First-principles data

We ran HSE06 hybrid DFT on N replacing O, plus added H, near the interface of an amorphous HfO2 layer on amorphous InGaZn4O7 (6.7 Å into the amorphous InGaZn4O7 from interface 1) (remark: one site in one model; the glass itself may hold the carrier; the passivant doesn't stay bonded at the defect; includes a wider rearrangement of the stack; an unsure charge correction; its depth differs with its charge; this method missed its lab check) and found that its E(+6/0) − EV, with EV of amorphous InGaZn4O7 is 1.83 eV.